Computed values

tetragonal Ag2GaInSe4 (space group I-4, no. 82) | SevenNet-0 (machine-learned potential) | highest zone-centre vibration of the computed cell 208.6 cm⁻¹ | energy of mixing from AgGaSe2 and AgInSe2 in the I-42d structure 1.152 meV/atom
Pt2S3Se, 2D form | GFN1-xTB (tight binding) | highest zone-centre vibration of the computed cell 313.4 cm⁻¹
HfZrGeSi3N8 (space group Pm) | PET-MAD-S 1.6 (machine-learned potential) | highest zone-centre vibration of the computed cell 1010 cm⁻¹
half-Heusler LiZnAs (space group F-43m) | LDA | highest zone-centre vibration of the computed cell 382.1 cm⁻¹
hexagonal molybdenum trioxide (MoO3) (space group P6/mmm, no. 191) | PBE | highest zone-centre vibration of the computed cell 858.9 cm⁻¹
zinc-blende GaP (space group F-43m) | PBEsol | highest zone-centre vibration of the computed cell 359.3 cm⁻¹
Rb3TlGa4Se4Te4 (space group C222) | MACE-MPA-0 (machine-learned potential) | highest zone-centre vibration of the computed cell 240.1 cm⁻¹ | energy of mixing from TlGaSeTe and RbGaSeTe in the Fmmm structure 1.194 meV/atom
tetragonal Cl12CsK3La2Li2 (space group P-4m2, no. 115) | PET-OMat-S (machine-learned potential) | highest zone-centre vibration of the computed cell 276.3 cm⁻¹
tetragonal PbS2Sn (space group P4/mmm, no. 123) | PBE | highest zone-centre vibration of the computed cell 130.4 cm⁻¹
hexagonal germanium dioxide (GeO2) (space group P6322, no. 182) | PBEsol | highest zone-centre vibration of the computed cell 1033 cm⁻¹
cubic Pb4SeTe3 (space group Pm-3m, no. 221) | PBEsol | highest zone-centre vibration of the computed cell 90.38 cm⁻¹
orthorhombic HfO8TiV2 (space group Immm, no. 71) | MACE-MPA-0 (machine-learned potential) | highest zone-centre vibration of the computed cell 728.2 cm⁻¹ | energy of mixing from TiVO4 and HfVO4 in the Cmmm structure 6.644 meV/atom
cubic SiSn (space group F-43m, no. 216) | PBEsol | highest zone-centre vibration of the computed cell 343.1 cm⁻¹ | energy of mixing from Si and Sn in the Fd-3m structure 139.8 meV/atom
chalcopyrite magnesium germanium arsenide | PBEsol | highest zone-centre vibration of the computed cell 289.4 cm⁻¹
Sn3PbTe4 (space group Pm-3m) | r2SCAN+rVV10 | highest zone-centre vibration of the computed cell 90.74 cm⁻¹
orthorhombic AlGa2P3 (space group Cmc21, no. 36) | PBE | highest zone-centre vibration of the computed cell 422.5 cm⁻¹ | energy of mixing from GaP and AlP in the P63mc structure 2.617 meV/atom